First-principles data

At the r²SCAN level, Cs3NaZn2H8 (P-3m1) shows an electric field gradient (EFG) Vzz at sodium nuclei of 0.107 ×10²¹ V/m², an asymmetry parameter η of the Na EFG tensor of 0.00, a magnitude of CQ(Na) of 0.270 MHz, a frequency of the uppermost Na NQR line of 0.135 MHz, an electric field gradient (EFG) Vzz at zinc nuclei of -2.85 ×10²¹ V/m² and an asymmetry parameter η of the Zn EFG tensor of 0.00. According to r²SCAN, Zr6As2N (C2/m) has an electric field gradient (EFG) Vzz at arsenic nuclei of 5.28 ×10²¹ V/m², an asymmetry parameter η of the As EFG tensor of 0.80, a magnitude of CQ(As) of 39.7 MHz, a frequency of the uppermost As NQR line of 21.9 MHz, an electric field gradient (EFG) Vzz at nitrogen nuclei of 1.23 ×10²¹ V/m² and an asymmetry parameter η of the N EFG tensor of 0.69. According to r²SCAN, SrNbO3 (Pnma) has an electric field gradient (EFG) Vzz at strontium nuclei of 3.21 ×10²¹ V/m², an asymmetry parameter η of the Sr EFG tensor of 0.57, a magnitude of CQ(Sr) of 23.6 MHz, a frequency of the uppermost Sr NQR line of 3.83 MHz, an electric field gradient (EFG) Vzz at niobium nuclei of -0.56 ×10²¹ V/m² and an asymmetry parameter η of the Nb EFG tensor of 0.35. According to r²SCAN, HfZnGa (P-6m2) has an electric field gradient (EFG) Vzz at hafnium nuclei of -25.7 ×10²¹ V/m², an asymmetry parameter η of the Hf EFG tensor of 0.00, a magnitude of CQ(Hf) of 2092 MHz, a frequency of the uppermost Hf NQR line of 448 MHz, an electric field gradient (EFG) Vzz at zinc nuclei of 1.76 ×10²¹ V/m² and an asymmetry parameter η of the Zn EFG tensor of 0.00. At the r2SCAN+rVV10 level, C20H20AgF6N4Sb (I-4) shows an electric field gradient (EFG) Vzz at silver nuclei of 3.32 ×10²¹ V/m², an asymmetry parameter η of the Ag EFG tensor of 0.00, an electric field gradient (EFG) Vzz at antimony nuclei of -0.56 ×10²¹ V/m², an asymmetry parameter η of the Sb EFG tensor of 0.00, a magnitude of CQ(Sb) of 7.40 MHz and a frequency of the uppermost Sb NQR line of 2.22 MHz. At the r²SCAN level, Al4GeO8 (C2/m) shows an electric field gradient (EFG) Vzz at germanium nuclei of -8.26 ×10²¹ V/m², an asymmetry parameter η of the Ge EFG tensor of 0.36, a magnitude of CQ(Ge) of 39.2 MHz and a frequency of the uppermost Ge NQR line of 6.46 MHz. At the r2SCAN+rVV10 level, C14H14O2S (Pc) shows an electric field gradient (EFG) Vzz at sulfur nuclei of -1.80 ×10²¹ V/m², an asymmetry parameter η of the S EFG tensor of 0.35, a magnitude of CQ(S) of 3.01 MHz and a frequency of the uppermost S NQR line of 1.54 MHz. At the r²SCAN level, CuIrLa2 (Amm2) shows an electric field gradient (EFG) Vzz at copper nuclei of -4.21 ×10²¹ V/m², an asymmetry parameter η of the Cu EFG tensor of 0.98, a magnitude of CQ(Cu) of 22.4 MHz and a frequency of the uppermost Cu NQR line of 12.9 MHz. At the r²SCAN level, NbPd5Cu2 (I4/mmm) shows an electric field gradient (EFG) Vzz at niobium nuclei of -2.96 ×10²¹ V/m², an asymmetry parameter η of the Nb EFG tensor of 0.00, a magnitude of CQ(Nb) of 22.9 MHz, a frequency of the uppermost Nb NQR line of 3.82 MHz, an electric field gradient (EFG) Vzz at copper nuclei of -0.54 ×10²¹ V/m² and an asymmetry parameter η of the Cu EFG tensor of 0.00. According to r2SCAN+rVV10, C16H12Br2N4O (Fdd2) has an electric field gradient (EFG) Vzz at oxygen nuclei of -13.2 ×10²¹ V/m², an asymmetry parameter η of the O EFG tensor of 0.86, a magnitude of CQ(O) of 8.14 MHz, a frequency of the uppermost O NQR line of 2.20 MHz, an electric field gradient (EFG) Vzz at bromine nuclei of 76.7 ×10²¹ V/m² and an asymmetry parameter η of the Br EFG tensor of 0.10. According to r²SCAN, AlAu3Ba2Ge4 (P-4m2) has an electric field gradient (EFG) Vzz at barium nuclei of 4.61 ×10²¹ V/m², an asymmetry parameter η of the Ba EFG tensor of 0.55, a magnitude of CQ(Ba) of 26.3 MHz, a frequency of the uppermost Ba NQR line of 13.8 MHz, an electric field gradient (EFG) Vzz at aluminum nuclei of -1.59 ×10²¹ V/m² and an asymmetry parameter η of the Al EFG tensor of 0.00. According to r2SCAN+U+rVV10, MoKBr6 (C2/c) has an electric field gradient (EFG) Vzz at potassium nuclei of -0.23 ×10²¹ V/m², an asymmetry parameter η of the K EFG tensor of 0.55, a magnitude of CQ(K) of 0.333 MHz, a frequency of the uppermost K NQR line of 0.175 MHz, an electric field gradient (EFG) Vzz at molybdenum nuclei of 7.99 ×10²¹ V/m² and an asymmetry parameter η of the Mo EFG tensor of 0.98.